Relaxed structures from a DFT study of interstitial W in MgZnSe2 (P-4m2)

They can include metastable forms and reference structures, such as a clean host or a free molecule. Learned potentials proposed many of the starting structures, and made any amorphous part.

A periodic cell (Mg12Se24WZn12, charge +4, net moment 2 μB), relaxed in r2SCAN+rVV10 with forces of up to 0.26 eV/Å left:
49
Lattice="-4.0806 -8.1612 -5.8158 4.0806 -8.1612 5.8158 -8.1612 4.0806 5.8158" pbc="T T T"
Zn -2.083 -10.199 -2.883
Zn -2.067 -6.133 -2.67
Zn -6.548 -6.141 -2.622
Se -2.132 -12.242 -1.559
Se -6.129 -8.208 -1.555
Se -6.051 -4.074 -1.554
Se -2.078 -8.195 -1.501
Se -2.034 -4.06 -1.515
Mg -0.248 -12.077 0.022
Mg -8.1 -8.17 0.044
Mg -4.124 -8.152 0.005
Mg -7.97 -4.226 0.031
Mg -4.038 -4.14 0.025
Mg -0.038 -4.128 0.047
Mg -0.19 -0.215 -0.027
Mg -0.086 -8.133 0.063
Se 0.052 -14.314 1.462
Se -4.069 -10.191 1.525
Se -8.26 -2.01 1.469
Se -4.079 -2.048 1.478
Se -0.04 -10.165 1.569
Se -8.162 -6.158 1.601
Se -4.048 -6.154 1.561
Se -0.03 -6.123 1.553
Se 0.002 -2.098 1.55
Zn -6.143 -10.22 2.669
Zn -6.076 -5.707 2.668
Zn -2.07 -10.16 2.922
Zn 1.958 -10.203 2.942
Zn 1.978 -6.113 2.909
Zn -2.05 -2.086 2.86
Zn -2.008 -6.091 2.954
Zn -5.65 -2.043 3.236
Se 1.981 -8.153 4.249
Se -2.032 -8.147 4.285
Se -2.105 -4.059 4.282
Se -6.099 -12.189 4.362
Se -6.183 -8.237 4.359
Se -6.168 -4.065 4.38
Se -6.115 -0.001 4.371
W -6.148 -10.209 5.813
Mg -0.007 -8.157 5.796
Mg -3.967 -7.946 5.797
Mg -4.065 -4.063 5.847
Mg -0.078 -4.018 5.767
Se -0.041 -6.081 7.298
Se -4.136 -6.06 7.417
Se -4.146 -2.036 7.36
Zn -2.062 -6.531 8.466

A periodic cell (Mg12Se24WZn12, charge +2, net moment 2 μB), relaxed in r2SCAN+rVV10 with forces of up to 0.11 eV/Å left:
49
Lattice="-4.0806 -8.1612 -5.8158 4.0806 -8.1612 5.8158 -8.1612 4.0806 5.8158" pbc="T T T"
Zn -6.173 -6.228 -2.916
Zn -2.03 -5.882 -2.869
Zn -2.051 -10.495 -2.735
Se -5.924 -4.114 -1.696
Se -2.093 -8.277 -1.562
Se -6.179 -8.154 -1.452
Se -2.002 -3.979 -1.517
Se -2.093 -12.442 -1.447
Mg -7.843 -4.079 -0.169
Mg -0.005 -12.295 0.002
Mg -4.043 -4.084 0.014
Mg -8.215 -8.161 0.079
Mg -4.152 -8.197 0.051
Se -0.052 -10.209 1.426
Se -0.037 -14.435 1.459
Se -4.12 -6.123 1.515
Se -0.092 -6.09 1.478
Se -8.118 -2.142 1.476
Se -4.063 -2.026 1.505
Se 0.072 -1.902 1.547
Se -4.13 -10.229 1.584
Se -8.242 -5.989 1.561
W -10.21 -4.01 1.613
Zn 1.959 -6.184 2.803
Zn -2.037 -10.159 2.862
Zn -6.104 -6.052 2.949
Zn -2.093 -6.115 2.923
Zn -6.048 -2.094 2.933
Zn -2.078 -1.975 2.947
Zn -6.129 -10.154 3.01
Se 1.801 -8.2 4.166
Se -2.122 -8.164 4.278
Se -6.149 -8.103 4.315
Se -6.084 -4.064 4.341
Se -2.032 -4.051 4.25
Se -6.117 -0.047 4.314
Se -6.104 -12.22 4.555
Mg 3.782 -8.182 5.597
Mg -4.115 -8.13 5.842
Mg -0.13 -8.132 5.836
Mg -8.156 -4.053 5.779
Mg -4.019 -4.06 5.844
Mg -8.119 0.051 5.836
Mg -0.078 -4.089 5.865
Se -4.043 -6.096 7.399
Se -0.059 -6.115 7.398
Se -4.073 -2.046 7.42
Zn -6.18 -6.112 8.591
Zn -2.042 -6.144 8.843

A periodic cell (Mg12Se24WZn12), relaxed in r2SCAN+rVV10:
49
Lattice="-4.0806 -8.1612 -5.8158 4.0806 -8.1612 5.8158 -8.1612 4.0806 5.8158" pbc="T T T"
Zn -6.112 -6.227 -2.966
Zn -2.008 -10.296 -2.798
Zn -2.05 -6.062 -2.801
Se -5.962 -4.107 -1.694
Se -2.019 -4.037 -1.557
Se -2.055 -12.307 -1.527
Se -6.154 -8.161 -1.479
Se -2.086 -8.194 -1.396
Mg -7.902 -4.074 -0.151
Mg -4.057 -4.083 -0.008
Mg -4.141 -8.173 0.065
Mg -8.18 -8.116 0.059
Se -0.038 -14.451 1.422
Se -0.013 -10.238 1.424
Se -4.087 -6.1 1.54
Se -0.045 -6.06 1.48
Se -8.09 -5.99 1.488
Se -8.121 -2.151 1.473
Se -4.069 -2.035 1.503
Se -0.008 -1.931 1.474
Se -4.126 -10.23 1.579
W -10.193 -4.09 1.585
Zn -2.015 -10.176 2.842
Zn -6.103 -6.051 2.946
Zn -2.05 -6.101 2.914
Zn -6.105 -2.101 2.886
Zn -2.029 -1.977 2.893
Zn -6.121 -10.195 3.039
Se 1.87 -8.176 4.131
Se -2.072 -8.165 4.259
Se -6.109 -8.119 4.323
Se -2.019 -4.049 4.266
Se -6.104 -0.044 4.307
Se -6.077 -4.056 4.357
Se -6.1 -12.244 4.499
Mg 3.85 -8.208 5.621
Mg -8.157 -8.259 5.804
Mg -4.07 -8.198 5.844
Mg -0.058 -8.15 5.811
Mg -8.152 -4.051 5.808
Mg -4.016 -4.065 5.845
Mg -0.019 -4.078 5.832
Mg -8.144 0.078 5.801
Se -4.028 -6.124 7.363
Se -0.039 -6.12 7.359
Se -4.043 -2.028 7.391
Zn -6.149 -6.14 8.599
Zn -6.16 -2.037 8.626
Zn -2.029 -6.125 8.839

A periodic cell (Mg12Se24WZn12, charge +6), relaxed in r2SCAN+rVV10:
49
Lattice="-4.0806 -8.1612 -5.8158 4.0806 -8.1612 5.8158 -8.1612 4.0806 5.8158" pbc="T T T"
W -4.077 -8.156 -2.906
Zn -6.52 -5.752 -2.903
Se -6.011 -8.177 -1.598
Se -2.137 -8.138 -1.595
Se -2.081 -12.314 -1.528
Se -2.073 -3.992 -1.503
Se -6.092 -4.022 -1.44
Mg -4.087 -12.237 0.017
Mg -8.176 -4.059 0.005
Mg -4.069 -4.119 0.05
Mg -4.083 -8.158 0.422
Se -8.049 -6.076 1.534
Se -8.081 -2.031 1.496
Se -4.149 -2.031 1.468
Se -0.039 -14.366 1.598
Se -4.07 -10.299 1.582
Se -0.063 -10.312 1.609
Se -4.076 -6.041 1.634
Se -0.028 -5.978 1.576
Se 0.002 -1.932 1.579
Zn -9.95 -1.684 2.814
Zn -6.122 -10.231 2.893
Zn -9.933 -6.383 2.885
Zn -2.366 -2.393 2.89
Zn -6.1 -2.076 2.949
Zn -2.09 -10.163 2.976
Zn -6.065 -6.154 3.031
Zn -2.041 -6.158 2.967
Se -6.026 -12.272 4.23
Se 1.95 -8.156 4.183
Se -5.968 0.039 4.187
Se -6.056 -8.236 4.275
Se -2.035 -8.161 4.285
Se -6.232 -4.082 4.314
Se -2.034 -4.142 4.355
Mg -8.063 -0.377 5.434
Mg -8.12 -7.813 5.527
Mg -0.01 -8.188 5.745
Mg -4.04 -8.136 5.8
Mg -4.137 -4.116 5.777
Mg -4.362 -0.023 6.079
Mg -7.771 -4.078 6.277
Se -0.076 -6.167 7.253
Se -4.109 -6.126 7.307
Se -4.041 -2.114 7.332
Zn -6.095 -6.105 8.647
Zn -2.11 -6.086 8.639
Zn -6.075 -2.055 8.643
Mg -4.088 -4.048 11.202

A periodic cell (Mg12Se24WZn12, charge +1, net moment 1 μB), relaxed in r2SCAN+rVV10 with forces of up to 0.10 eV/Å left:
49
Lattice="-4.0806 -8.1612 -5.8158 4.0806 -8.1612 5.8158 -8.1612 4.0806 5.8158" pbc="T T T"
Zn -6.132 -6.235 -2.954
Zn -2.014 -10.339 -2.772
Zn -2.061 -6.009 -2.796
Se -5.931 -4.115 -1.706
Se -2.082 -12.339 -1.512
Se -6.17 -8.155 -1.463
Se -2.014 -4.016 -1.539
Se -2.109 -8.215 -1.422
Mg -7.844 -4.093 -0.158
Mg -0.018 -12.315 -0.01
Mg -4.048 -4.078 0.006
Mg -8.203 -8.161 0.068
Mg -4.167 -8.18 0.086
Se -0.029 -14.447 1.428
Se -0.046 -10.228 1.43
Se -4.106 -6.101 1.54
Se -0.08 -6.077 1.484
Se -8.146 -6.004 1.499
Se -8.156 -2.157 1.464
Se -4.088 -2.027 1.509
Se 0.005 -1.93 1.496
Se -4.143 -10.23 1.603
W -10.213 -4.075 1.605
Zn -2.036 -10.159 2.862
Zn -2.074 -6.101 2.932
Zn -6.112 -2.112 2.9
Zn -2.065 -1.97 2.919
Zn -6.108 -6.047 2.951
Zn -6.133 -10.184 3.055
Se 1.804 -8.178 4.141
Se -2.118 -8.16 4.283
Se -6.141 -8.104 4.324
Se -2.034 -4.039 4.264
Se -6.116 -0.059 4.306
Se -6.092 -4.061 4.359
Se -6.112 -12.241 4.565
Mg 3.767 -8.209 5.614
Mg -0.113 -8.132 5.834
Mg -8.163 -4.056 5.808
Mg -0.047 -4.069 5.846
Mg -8.135 0.052 5.817
Mg -4.114 -8.157 5.86
Mg -4.025 -4.065 5.851
Se -4.045 -6.105 7.399
Se -0.051 -6.104 7.384
Se -4.059 -2.046 7.422
Zn -6.182 -6.13 8.6
Zn -6.191 -2.056 8.62
Zn -2.036 -6.134 8.855

A periodic cell (Mg12Se24WZn12, charge +3, net moment 3 μB), relaxed in r2SCAN+rVV10 with forces of up to 0.15 eV/Å left:
49
Lattice="-4.0806 -8.1612 -5.8158 4.0806 -8.1612 5.8158 -8.1612 4.0806 5.8158" pbc="T T T"
Zn -6.146 -6.214 -2.896
Zn -2.029 -10.486 -2.702
Zn -2.022 -5.851 -2.727
Se -5.884 -4.099 -1.699
Se -2.072 -8.174 -1.607
Se -6.159 -8.158 -1.468
Se -1.994 -3.9 -1.465
Se -2.086 -12.428 -1.425
Mg -7.833 -4.092 -0.23
Mg -4.034 -4.075 0.047
Mg -4.147 -8.203 0.051
Se -0.047 -10.205 1.431
Se 0.102 -14.434 1.519
Se -4.127 -6.134 1.506
Se -0.105 -6.092 1.492
Se -8.258 -6.01 1.526
W -10.203 -4.092 1.51
Se -8.25 -2.162 1.514
Se -4.095 -2.017 1.512
Se -4.122 -10.231 1.583
Se 0.088 -1.916 1.557
Zn 1.955 -6.163 2.8
Zn -2.032 -10.141 2.858
Zn -2.115 -6.133 2.927
Zn -6.064 -2.104 2.947
Zn -6.136 -10.132 2.971
Zn -6.086 -6.064 2.953
Zn -2.138 -2 2.984
Se 1.788 -8.167 4.179
Se -2.035 -4.069 4.25
Se -2.137 -8.173 4.295
Se -6.166 -8.107 4.295
Se -6.1 -4.078 4.325
Se -6.128 -0.059 4.293
Se -6.108 -12.242 4.524
Mg 3.777 -8.193 5.573
Mg -8.151 -8.202 5.824
Mg -4.147 -8.126 5.825
Mg -0.144 -8.123 5.845
Mg -4.031 -4.067 5.832
Mg -8.139 -4.048 5.798
Mg -8.101 0.03 5.843
Mg -0.087 -4.09 5.871
Mg -4.132 -0.04 5.851
Se -4.048 -6.103 7.386
Se -0.02 -6.111 7.406
Se -4.085 -2.053 7.409
Zn -6.173 -6.074 8.587
Zn -2.04 -6.181 8.796

A periodic cell (Mg12Se24WZn12, charge +5, net moment 1 μB), relaxed in r2SCAN+rVV10 with forces of up to 0.22 eV/Å left:
49
Lattice="-4.0806 -8.1612 -5.8158 4.0806 -8.1612 5.8158 -8.1612 4.0806 5.8158" pbc="T T T"
Zn -2.081 -10.216 -2.892
Zn -6.588 -6.156 -2.61
Zn -2.051 -6.131 -2.594
Se -2.147 -12.246 -1.555
Se -6.128 -8.212 -1.563
Se -6.036 -4.09 -1.568
Se -2.08 -8.211 -1.51
Se -2.026 -4.045 -1.521
Mg -0.294 -12.054 0.036
Mg -8.095 -8.175 0.039
Mg -4.134 -8.143 0.001
Mg -7.929 -4.253 0.033
Mg -4.032 -4.15 0.028
Mg -0.027 -4.138 0.049
Mg -0.223 -0.257 -0.029
Mg -0.091 -8.126 0.07
Se 0.102 -14.326 1.44
Se -8.284 -1.991 1.433
Se -4.053 -10.187 1.527
Se -4.08 -2.054 1.468
Se -0.038 -10.159 1.572
Se -8.164 -6.168 1.603
Se -4.056 -6.159 1.567
Se -0.034 -6.124 1.559
Se 0.005 -2.111 1.554
Zn -6.137 -10.201 2.6
Zn -6.081 -5.654 2.639
Zn -2.061 -10.168 2.934
Zn 1.957 -10.195 2.932
Zn 1.959 -6.114 2.926
Zn -2.055 -2.089 2.858
Zn -2.013 -6.085 2.952
Zn -5.603 -2.059 3.257
Se 1.973 -8.153 4.249
Se -2.029 -8.151 4.276
Se -2.123 -4.057 4.277
Se -6.097 -12.129 4.397
Se -6.192 -8.273 4.396
Se -6.177 -4.066 4.388
Se -6.11 -0.013 4.367
W -6.138 -10.2 5.826
Mg -0.012 -8.159 5.797
Mg -3.942 -7.875 5.78
Mg -0.1 -4.012 5.756
Mg -4.07 -4.054 5.852
Se -0.037 -6.074 7.284
Se -4.125 -6.04 7.439
Se -4.16 -2.029 7.38
Zn -2.044 -6.597 8.425

A periodic cell (Mg12Se24WZn12, charge -2, net moment 2 μB), relaxed in r2SCAN+rVV10 with forces of up to 0.19 eV/Å left:
49
Lattice="-4.0806 -8.1612 -5.8158 4.0806 -8.1612 5.8158 -8.1612 4.0806 5.8158" pbc="T T T"
W -3.323 -8.185 -3.091
Zn -6.341 -5.894 -2.943
Se -5.967 -8.168 -1.731
Se -1.944 -12.21 -1.59
Se -2.013 -4.126 -1.559
Se -6.338 -4.049 -1.431
Se -1.924 -8.222 -0.955
Mg -4.165 -4.133 -0.168
Mg -4.009 -12.173 -0.108
Mg -7.966 -8.168 -0.104
Mg -4.128 -8.13 0.091
Mg -9.329 -4.088 0.959
Se -0.312 -2.05 1.322
Se -0.387 -14.309 1.377
Se -7.848 -6.197 1.411
Se -4.151 -2.072 1.398
Se -7.966 -1.936 1.447
Se -4.09 -10.223 1.518
Se -4.018 -6.047 1.535
Se 0.135 -6.041 1.508
Se 0.043 -10.303 1.574
Zn -9.949 -6.089 2.818
Zn -1.937 -6.117 2.803
Zn -2.186 -2.154 2.795
Zn -10.038 -2.076 2.844
Zn -6.078 -10.26 2.916
Zn -2.037 -10.313 2.926
Zn -6.005 -6.123 2.944
Zn -6.069 -2.015 2.89
Se 2.035 -8.155 4.16
Se -1.961 -8.149 4.165
Se -6.088 -12.274 4.253
Se -6.051 -8.196 4.295
Se -6.056 -4.06 4.302
Se -2.016 -4.105 4.253
Se -5.999 0.031 4.267
Mg 0.046 -8.157 5.745
Mg -3.956 -8.145 5.73
Mg -8.102 0.007 5.717
Mg -8.11 -8.199 5.795
Mg -4.015 -4.088 5.812
Mg -7.944 -4.114 5.995
Se -0.137 -6.089 7.2
Se -4.106 -6.134 7.297
Se -4 -2.025 7.285
Zn -6.097 -6.185 8.748
Zn -2.078 -6.097 8.669
Zn -6.02 -1.988 8.714
Mg -4.094 -4.076 11.499

A periodic cell (Mg12Se24WZn12, charge -1, net moment 1 μB), relaxed in r2SCAN+rVV10 with forces of up to 0.16 eV/Å left:
49
Lattice="-4.0806 -8.1612 -5.8158 4.0806 -8.1612 5.8158 -8.1612 4.0806 5.8158" pbc="T T T"
W -3.208 -8.199 -2.969
Zn -6.293 -5.913 -2.948
Se -5.921 -8.169 -1.72
Se -1.951 -12.219 -1.615
Se -2.02 -4.121 -1.585
Se -6.329 -4.072 -1.44
Se -2.076 -8.22 -0.847
Mg -4.167 -4.116 -0.164
Mg -4.015 -12.181 -0.109
Mg -7.983 -8.205 -0.142
Mg -4.28 -8.129 0.268
Mg -9.276 -4.089 0.946
Se -7.82 -6.211 1.344
Se -0.267 -14.356 1.425
Se -4.126 -2.062 1.406
Se -0.206 -2.015 1.371
Se -7.936 -1.932 1.387
Se 0.005 -10.327 1.534
Se 0.095 -6.017 1.476
Se -4.115 -10.273 1.565
Se -4.036 -5.996 1.578
Zn -9.838 -6.123 2.762
Zn -1.944 -6.099 2.828
Zn -2.153 -2.144 2.78
Zn -9.95 -2.047 2.789
Zn -6.111 -10.28 2.938
Zn -2.042 -10.319 2.943
Zn -6.065 -2.015 2.881
Zn -6.033 -6.107 2.958
Se 1.986 -8.158 4.126
Se -1.967 -8.147 4.152
Se -6.006 0.034 4.241
Se -6.117 -12.281 4.301
Se -6.059 -8.192 4.276
Se -2.019 -4.08 4.252
Se -6.108 -4.048 4.302
Mg 0.021 -8.151 5.745
Mg -3.964 -8.109 5.705
Mg -8.099 0.042 5.691
Mg -8.106 -8.237 5.769
Mg -4.036 -4.088 5.794
Mg -7.971 -4.111 6.008
Se -0.094 -6.087 7.215
Se -4.094 -6.122 7.297
Se -4.007 -2.033 7.275
Zn -6.121 -6.187 8.697
Zn -2.056 -6.081 8.668
Zn -6.043 -1.994 8.667
Mg -4.165 -4.084 11.468

A periodic cell (Mg12Se24WZn12, charge -1, net moment 3 μB), relaxed in r2SCAN+rVV10 with forces of up to 0.18 eV/Å left:
49
Lattice="-4.0806 -8.1612 -5.8158 4.0806 -8.1612 5.8158 -8.1612 4.0806 5.8158" pbc="T T T"
W -3.325 -8.181 -3.106
Zn -6.315 -5.946 -2.927
Se -5.935 -8.174 -1.695
Se -1.968 -12.198 -1.613
Se -2.024 -4.15 -1.588
Se -6.331 -4.082 -1.439
Se -1.949 -8.279 -0.983
Mg -4.163 -4.128 -0.164
Mg -4.016 -12.172 -0.092
Mg -7.961 -8.197 -0.082
Mg -4.126 -8.145 0.172
Mg -9.172 -4.096 0.938
Se -0.362 -14.343 1.331
Se -0.28 -2.015 1.269
Se -7.814 -6.218 1.429
Se -4.125 -2.067 1.398
Se -7.918 -1.929 1.448
Se -4 -6.033 1.543
Se 0.099 -6.024 1.48
Se 0.005 -10.309 1.557
Se -4.106 -10.249 1.564
Zn -9.898 -6.089 2.787
Zn -1.934 -6.094 2.834
Zn -9.975 -2.087 2.807
Zn -2.154 -2.116 2.783
Zn -6.026 -2.028 2.91
Zn -6.084 -10.257 2.971
Zn -2.045 -10.314 2.954
Zn -5.968 -6.113 2.969
Se 1.883 -8.153 4.071
Se -2.002 -8.14 4.171
Se -2.001 -4.062 4.242
Se -6.053 -8.182 4.312
Se -6.053 -4.059 4.322
Se -5.975 0.023 4.277
Se -6.141 -12.265 4.352
Mg 3.876 -8.156 5.539
Mg -8.102 -0.003 5.677
Mg -8.128 -8.18 5.766
Mg -3.971 -8.115 5.754
Mg -0.021 -8.141 5.762
Mg -3.997 -4.083 5.816
Mg -7.955 -4.109 5.998
Se -0.125 -6.077 7.24
Se -4.079 -6.114 7.331
Se -3.987 -2.038 7.313
Zn -6.119 -6.216 8.695
Zn -2.058 -6.086 8.724
Zn -6.047 -1.962 8.658

A periodic cell (Mg12Se24WZn12, charge +3, net moment 3 μB), relaxed in r2SCAN+rVV10 with forces of up to 0.17 eV/Å left:
49
Lattice="-4.0806 -8.1612 -5.8158 4.0806 -8.1612 5.8158 -8.1612 4.0806 5.8158" pbc="T T T"
Zn -2.088 -6.229 -2.96
Zn -6.022 -6.167 -2.868
Se -6.172 -8.22 -1.567
Se -2.135 -4.014 -1.553
Se -2.018 -12.241 -1.514
Se -2.031 -8.201 -1.525
Se -5.963 -4.009 -1.459
Mg -4.11 -8.249 -0.08
Mg 0.006 -12.288 0.02
Mg -8.161 -4.075 0.049
Mg -0.008 -0.057 0.014
Mg -3.994 -4.436 0.242
Se -4.059 -2.091 1.31
Se -0.017 -14.321 1.509
Se -4.246 -10.236 1.491
Se -8.116 -6.153 1.492
Se 0.003 -6.122 1.468
Se 0.055 -2.081 1.497
Se -8.196 -2.038 1.548
Se 0.018 -10.198 1.619
Se -4.053 -6.402 1.677
Zn -2.296 -10.23 2.746
Zn 1.998 -6.04 2.85
Zn -1.95 -2.072 2.84
Zn -6.165 -6.186 2.949
Zn -1.946 -6.151 2.882
Zn -10.144 -6.144 2.871
Zn -6.169 -2.085 2.869
Zn -6.222 -10.213 2.99
Se -6.09 -4.107 4.241
Se -2.047 -4.109 4.209
Se -6.103 -0.054 4.231
Se -6.126 -12.239 4.346
W 0.023 -10.226 4.325
Se -1.87 -8.281 4.341
Se 1.927 -8.253 4.29
Se -6.113 -8.184 4.351
Mg -0.019 -4.064 5.736
Mg -4.054 -8.228 5.806
Mg -8.128 -4.056 5.765
Mg -4.058 -4.038 5.757
Mg -4.105 -0.055 5.83
Mg -8.127 0.01 5.769
Mg 0.052 -7.895 6.102
Se -3.881 -6.12 7.232
Se -4.117 -2.088 7.378
Se 0.064 -5.903 7.503
Zn -5.818 -6.102 8.526
Zn -1.991 -6.108 8.828

A periodic cell (Mg12Se24WZn12, charge +1, net moment 1 μB), relaxed in r2SCAN+rVV10 with forces of up to 0.11 eV/Å left:
49
Lattice="-4.0806 -8.1612 -5.8158 4.0806 -8.1612 5.8158 -8.1612 4.0806 5.8158" pbc="T T T"
Zn -6.254 -6.075 -2.956
Zn -2.125 -10.225 -2.913
W -4.109 -6.101 -1.552
Se -2.069 -12.252 -1.53
Se -2.172 -8.173 -1.487
Se -2.2 -4.046 -1.458
Se -5.966 -8.148 -1.327
Se -5.961 -4.044 -1.33
Mg -8.139 -4.074 0.043
Mg -0.083 -4.089 0.015
Mg -0.038 -0.005 0.029
Mg -8.145 -8.136 0.059
Mg -4.006 -8.467 0.249
Mg -4.034 -3.76 0.294
Se -4.083 -6.121 1.319
Se 0.031 -14.235 1.465
Se -0.03 -10.177 1.488
Se 0.016 -6.141 1.487
Se -0.055 -2.044 1.529
Se -8.221 -6.094 1.56
Se -8.081 -2.001 1.553
Se -4.036 -10.418 1.737
Se -4.021 -1.799 1.77
Zn -6.14 -6.103 2.823
Zn -2.016 -6.136 2.827
Zn -10.083 -2.032 2.821
Zn 1.95 -10.157 2.91
Zn -6.157 -10.225 2.978
Zn -1.929 -10.225 3.009
Zn -6.107 -1.977 3.039
Zn -1.931 -2.006 3.066
Se -6.095 -8.121 4.247
Se -2.054 -8.127 4.288
Se 2.013 -8.135 4.304
Se -6.112 -4.099 4.265
Se -2.071 -4.133 4.289
Se -6.13 -12.235 4.38
Se -6.153 0.046 4.4
Mg -8.156 -8.108 5.758
Mg -4.093 -8.117 5.824
Mg -0.016 -8.106 5.827
Mg -8.186 -4.07 5.757
Mg -4.102 -4.111 5.848
Mg -0.02 -4.126 5.814
Se -4.06 -2.054 7.349
Se -4.129 -6.129 7.413
Se -0.081 -6.111 7.413
Zn -6.114 -2.038 8.707
Zn -2.122 -6.101 8.823

A periodic cell (Mg12Se24WZn12, charge +1, net moment 1 μB), relaxed in r2SCAN+rVV10 with forces of up to 0.10 eV/Å left:
49
Lattice="-4.0806 -8.1612 -5.8158 4.0806 -8.1612 5.8158 -8.1612 4.0806 5.8158" pbc="T T T"
Zn -2.098 -6.177 -2.955
Zn -5.995 -6.138 -2.806
Se -6.137 -8.246 -1.559
Se -2.049 -8.198 -1.563
Se -2.045 -12.25 -1.545
Se -2.147 -4.133 -1.518
Se -5.952 -4.105 -1.386
Mg -0.012 -12.287 -0.01
Mg -4.078 -12.218 -0.027
Mg -4.083 -8.233 -0.04
Mg -8.125 -4.09 0.011
Mg -0.063 -0.054 -0.026
Mg -3.997 -4.41 0.203
Se -4.059 -2.072 1.284
Se 0.051 -10.192 1.425
Se -0.029 -14.329 1.486
Se -8.121 -6.164 1.493
Se -0.011 -6.129 1.462
Se -8.195 -2.05 1.52
Se 0.041 -2.095 1.461
Se -4.135 -10.221 1.554
Se -4.031 -6.359 1.692
Zn -2.152 -10.19 2.824
Zn -6.115 -2.065 2.788
Zn -1.997 -2.086 2.796
Zn -6.145 -6.18 2.946
Zn -10.165 -6.147 2.864
Zn 1.973 -6.115 2.883
Zn -6.172 -10.218 2.964
Zn -1.929 -6.171 2.963
W -0.005 -10.221 4.221
Se -6.079 -4.078 4.216
Se -6.096 -0.06 4.23
Se -6.105 -8.193 4.34
Se 1.898 -8.168 4.32
Se -2.039 -4.08 4.253
Se -6.134 -12.238 4.353
Se -1.864 -8.161 4.435
Mg -8.139 -4.058 5.729
Mg -8.164 -0.024 5.73
Mg -4.035 -8.192 5.817
Mg -4.076 -4.071 5.792
Mg -4.087 -0.065 5.818
Mg 0.055 -7.877 6.062
Se -3.986 -6.122 7.328
Se -4.106 -2.084 7.381
Se 0.072 -5.918 7.539
Zn -5.985 -6.171 8.599
Zn -2.012 -6.105 8.812

A periodic cell (Mg12Se24WZn12, charge +2, net moment 2 μB), relaxed in r2SCAN+rVV10 with forces of up to 0.15 eV/Å left:
49
Lattice="-4.0806 -8.1612 -5.8158 4.0806 -8.1612 5.8158 -8.1612 4.0806 5.8158" pbc="T T T"
Mg -4.045 -7.86 -5.533
Zn -6.08 -6.079 -2.796
Se -2.074 -12.207 -1.568
Se -6.153 -8.183 -1.565
Se -2.114 -8.221 -1.534
Se -6.181 -4.051 -1.452
Se -1.926 -4.105 -1.328
Mg -4.105 -12.182 -0.04
Mg -0.043 -12.194 -0.028
Mg -4.15 -8.194 0.026
Mg -0.052 -8.211 -0.031
Mg -8.26 -4.105 -0.012
Mg -4.133 -4.064 0.068
Mg 0.039 -4.384 0.263
Se -0.046 -2.047 1.313
Se -8.166 -6.128 1.489
Se -4.09 -6.141 1.522
Se -8.233 -2.062 1.515
Se -4.164 -10.222 1.575
Se -0.145 -10.199 1.559
Se -4.165 -2.01 1.552
Se 0.07 -14.047 1.727
Se 0.014 -6.354 1.713
Zn -10.188 -6.128 2.823
Zn -2.11 -2.038 2.845
Zn 1.766 -10.218 2.888
Zn -6.234 -10.144 2.872
Zn -6.128 -6.118 2.889
Zn -6.224 -2.077 2.886
Zn -2.176 -10.189 2.99
Zn -2.111 -6.159 2.959
Zn -10.114 -2.05 3.03
Se -2.049 -4.064 4.239
W -8.303 2.054 4.228
Se -6.308 -12.307 4.261
Se -6.154 -8.144 4.303
Se -6.159 -4.086 4.295
Se -6.305 0.085 4.252
Se -2.082 -8.163 4.364
Se 2.186 -8.109 4.449
Mg -4.14 0.048 5.74
Mg -0.005 -8.183 5.815
Mg -4.086 -4.025 5.771
Mg -4.13 -8.175 5.852
Se 0.182 -6.09 7.266
Se -4.138 -1.993 7.274
Se -3.986 -6.081 7.383
Zn -1.786 -6.11 8.532
Zn -6.045 -2.034 8.765

A periodic cell (Mg12Se24WZn12, charge +1, net moment 1 μB), relaxed in r2SCAN+rVV10 with forces of up to 0.13 eV/Å left:
49
Lattice="-4.0806 -8.1612 -5.8158 4.0806 -8.1612 5.8158 -8.1612 4.0806 5.8158" pbc="T T T"
Zn -2.127 -6.137 -2.905
Zn -6.024 -6.181 -2.814
W -4.105 -10.224 -1.565
Se -2.16 -12.313 -1.504
Se -2.188 -8.197 -1.468
Se -6.133 -4.092 -1.52
Se -2.06 -4.116 -1.507
Se -5.968 -8.17 -1.349
Mg -8.133 -8.211 0.039
Mg -0.073 -8.247 0.01
Mg -0.022 -4.159 0.023
Mg -8.175 -4.088 0.009
Mg -4.093 -4.063 0.013
Mg -4.041 -7.886 0.271
Se -4.074 -10.241 1.317
Se -0.029 -14.317 1.492
Se 0.02 -10.288 1.498
Se -0.042 -6.197 1.524
Se -8.063 -6.138 1.543
Se 0.051 -2.067 1.465
Se -8.204 -2.102 1.598
Se -4.153 -2.058 1.586
Se -4.019 -5.932 1.756
Zn -2.016 -10.264 2.836
Zn -6.124 -10.239 2.822
Zn -10.064 -6.198 2.811
Zn 1.976 -6.213 2.892
Zn -2.168 -2.029 2.853
Zn -1.927 -6.151 3.048
Zn -6.098 -6.121 3.042
Zn -6.191 -2.068 2.997
Se -6.095 -12.255 4.249
Se -2.069 -8.261 4.29
Se -6.109 -8.238 4.271
Se 2.021 -8.229 4.286
Se -6.146 -4.087 4.388
Se -6.116 -0.041 4.368
Se -1.88 -4.115 4.459
Mg -8.185 -8.214 5.761
Mg -0.017 -8.232 5.807
Mg -4.097 -8.244 5.852
Mg -4.054 -4.109 5.856
Mg 0.077 -4.41 6.043
Se -4.058 -6.181 7.34
Se -4.121 -2.074 7.368
Se 0.041 -6.362 7.537
Zn -6.101 -6.178 8.709
Zn -2.074 -6.192 8.782
Mg -4.07 -4.09 11.583
